Li11Nb12O36 in P1 | r²SCAN shifted to the HSE06 gap | refractive index n (λ → ∞): 2.15 | high-frequency dielectric constant: 4.62 | real part of the complex refractive index at 589 nm: 2.22 | long-wavelength birefringence: 0.091 | double refraction for 589 nm light: 0.112 | E<sub>onset</sub> (direct absorption, α = 1/μm): 2.82 eV
Tl<sub>2</sub>CdSnCl<sub>6</sub> in R-3 | r²SCAN+rVV10 shifted to the HSE06 gap | refractive index n (λ → ∞): 2.05 | high-frequency dielectric constant: 4.22 | real part of the complex refractive index at 589 nm: 2.14 | long-wavelength birefringence: 0.062 | double refraction for 589 nm light: 0.070 | V<sub>d</sub>: 15
Na<sub>3</sub>TiCl<sub>7</sub> in Cm | r²SCAN+rVV10 shifted to the HSE06 gap | refractive index n (λ → ∞): 1.87 | high-frequency dielectric constant: 3.51 | real part of the complex refractive index at 589 nm: 1.99 | long-wavelength birefringence: 0.079 | double refraction for 589 nm light: 0.171 | E<sub>onset</sub> (direct absorption, α = 1/μm): 2.73 eV
KMg2FeAlSi3O12 in P1 | r²SCAN+U shifted to the HSE06 gap | refractive index n (λ → ∞): 1.73 | high-frequency dielectric constant: 3.00 | real part of the complex refractive index at 589 nm: 1.79 | long-wavelength birefringence: 0.236 | double refraction for 589 nm light: 0.314 | V<sub>d</sub>: 14
KPbScCl6 in P-31c | r²SCAN shifted to the HSE06 gap with spin–orbit coupling | refractive index n (λ → ∞): 1.80 | high-frequency dielectric constant: 3.24 | real part of the complex refractive index at 589 nm: 1.85 | long-wavelength birefringence: 0.073 | double refraction for 589 nm light: 0.086 | V<sub>d</sub>: 24
SrCr<sub>2</sub>(SeO<sub>3</sub>)<sub>4</sub> in P2/m | r²SCAN+U shifted to the HSE06 gap | refractive index n (λ → ∞): 1.89 | high-frequency dielectric constant: 3.59 | real part of the complex refractive index at 589 nm: 1.93 | long-wavelength birefringence: 0.078 | double refraction for 589 nm light: 0.083 | V<sub>d</sub>: 36
Ag<sub>3</sub>CuF<sub>6</sub> in P2<sub>1</sub>/c | r²SCAN shifted to the HSE06 gap | refractive index n (λ → ∞): 2.48 | high-frequency dielectric constant: 6.14 | real part of the complex refractive index at 589 nm: 2.01 | long-wavelength birefringence: 0.115 | double refraction for 589 nm light: 0.384 | E<sub>onset</sub> (direct absorption, α = 1/μm): 1.63 eV
Cs2NpO2(SO4)2 in P21/c | r²SCAN shifted to the HSE06 gap | refractive index n (λ → ∞): 1.64 | high-frequency dielectric constant: 2.71 | real part of the complex refractive index at 589 nm: 1.67 | long-wavelength birefringence: 0.037 | double refraction for 589 nm light: 0.029 | V<sub>d</sub>: 32
Rb<sub>2</sub>PtBr<sub>4</sub> in I4/mmm | r²SCAN+rVV10 shifted to the HSE06 gap | refractive index n (λ → ∞): 1.79 | high-frequency dielectric constant: 3.21 | real part of the complex refractive index at 589 nm: 1.84 | long-wavelength birefringence: 0.207 | double refraction for 589 nm light: 0.237 | V<sub>d</sub>: 25
rhombohedral europium oxyfluoride | r²SCAN shifted to the HSE06 gap | refractive index n (λ → ∞): 1.84 | high-frequency dielectric constant: 3.39 | real part of the complex refractive index at 589 nm: 1.88 | long-wavelength birefringence: 0.014 | double refraction for 589 nm light: 0.020 | V<sub>d</sub>: 22
Co<sub>2</sub>VO<sub>3</sub>(PO<sub>4</sub>) in Cm | r²SCAN+U shifted to the HSE06 gap | refractive index n (λ → ∞): 2.05 | high-frequency dielectric constant: 4.20 | real part of the complex refractive index at 589 nm: 2.14 | long-wavelength birefringence: 0.115 | double refraction for 589 nm light: 0.140 | V<sub>d</sub>: 13
CsRbCdCl<sub>4</sub> in I4mm | r²SCAN+rVV10 shifted to the HSE06 gap | refractive index n (λ → ∞): 1.68 | high-frequency dielectric constant: 2.82 | real part of the complex refractive index at 589 nm: 1.70 | long-wavelength birefringence: 0.006 | double refraction for 589 nm light: 0.007 | V<sub>d</sub>: 39
Ba2CeSbO6 in C2/m | r²SCAN+U shifted to the HSE06 gap | refractive index n (λ → ∞): 1.92 | high-frequency dielectric constant: 3.69 | real part of the complex refractive index at 589 nm: 1.95 | long-wavelength birefringence: 0.012 | double refraction for 589 nm light: 0.013 | V<sub>d</sub>: 45
copper chromium disulfide (CuCrS<sub>2</sub>) in R3m | r²SCAN shifted to the HSE06 gap | refractive index n (λ → ∞): 3.13 | high-frequency dielectric constant: 9.77 | real part of the complex refractive index at 589 nm: 3.85 | long-wavelength birefringence: 0.165 | double refraction for 589 nm light: 0.412 | E<sub>onset</sub> (direct absorption, α = 1/μm): 2.21 eV
C<sub>9</sub>H<sub>9</sub>N<sub>3</sub>O<sub>6</sub> in P-1 | r²SCAN+rVV10 shifted to the HSE06 gap | refractive index n (λ → ∞): 1.77 | high-frequency dielectric constant: 3.13 | real part of the complex refractive index at 589 nm: 1.84 | long-wavelength birefringence: 0.448 | double refraction for 589 nm light: 0.552 | V<sub>d</sub>: 13
La2AgBiS5 in Pnma | r²SCAN shifted to the HSE06 gap | refractive index n (λ → ∞): 2.90 | high-frequency dielectric constant: 8.38 | real part of the complex refractive index at 589 nm: 3.26 | long-wavelength birefringence: 0.079 | double refraction for 589 nm light: 0.163 | E<sub>onset</sub> (direct absorption, α = 1/μm): 2.26 eV
tetragonal arsenic(V) oxide | r²SCAN shifted to the HSE06 gap | refractive index n (λ → ∞): 1.81 | high-frequency dielectric constant: 3.26 | real part of the complex refractive index at 589 nm: 1.83 | long-wavelength birefringence: 0.013 | double refraction for 589 nm light: 0.011 | V<sub>d</sub>: 42
Cu<sub>3</sub>I<sub>2</sub>Cl in Imm2 | r²SCAN+rVV10 shifted to the HSE06 gap | refractive index n (λ → ∞): 2.24 | high-frequency dielectric constant: 5.01 | real part of the complex refractive index at 589 nm: 2.35 | long-wavelength birefringence: 0.010 | double refraction for 589 nm light: 0.011 | E<sub>onset</sub> (direct absorption, α = 1/μm): 2.55 eV
titanium(IV) pyrophosphate (TiP<sub>2</sub>O<sub>7</sub>) in P2<sub>1</sub>/c | r²SCAN shifted to the HSE06 gap | refractive index n (λ → ∞): 1.77 | high-frequency dielectric constant: 3.15 | real part of the complex refractive index at 589 nm: 1.82 | long-wavelength birefringence: 0.040 | double refraction for 589 nm light: 0.047 | V<sub>d</sub>: 25
LiTlRuCl<sub>6</sub> in P312 | r²SCAN+rVV10 shifted to the HSE06 gap | refractive index n (λ → ∞): 2.28 | high-frequency dielectric constant: 5.19 | real part of the complex refractive index at 589 nm: 2.60 | long-wavelength birefringence: 0.018 | double refraction for 589 nm light: 1.435 | E<sub>onset</sub> (direct absorption, α = 1/μm): 1.51 eV
Li<sub>3</sub>NdY<sub>2</sub>Se<sub>6</sub> in C2/m | r²SCAN shifted to the HSE06 gap | refractive index n (λ → ∞): 2.46 | high-frequency dielectric constant: 6.07 | real part of the complex refractive index at 589 nm: 2.64 | long-wavelength birefringence: 0.101 | double refraction for 589 nm light: 0.136 | E<sub>onset</sub> (direct absorption, α = 1/μm): 3.39 eV
C7H5MnNO5 in P21/c | r²SCAN+rVV10 shifted to the HSE06 gap | refractive index n (λ → ∞): 1.76 | high-frequency dielectric constant: 3.09 | real part of the complex refractive index at 589 nm: 1.80 | long-wavelength birefringence: 0.231 | double refraction for 589 nm light: 0.257 | V<sub>d</sub>: 22
BaPdIrO6 in P312 | r²SCAN shifted to the HSE06 gap | refractive index n (λ → ∞): 2.55 | high-frequency dielectric constant: 6.51 | real part of the complex refractive index at 589 nm: 3.08 | long-wavelength birefringence: 0.307 | double refraction for 589 nm light: 0.360 | E<sub>onset</sub> (direct absorption, α = 1/μm): 1.93 eV
Bi<sub>6</sub>TcO<sub>12</sub> in P-1 | r²SCAN shifted to the HSE06 gap | refractive index n (λ → ∞): 2.59 | high-frequency dielectric constant: 6.69 | real part of the complex refractive index at 589 nm: 2.86 | long-wavelength birefringence: 0.200 | double refraction for 589 nm light: 0.409 | E<sub>onset</sub> (direct absorption, α = 1/μm): 1.79 eV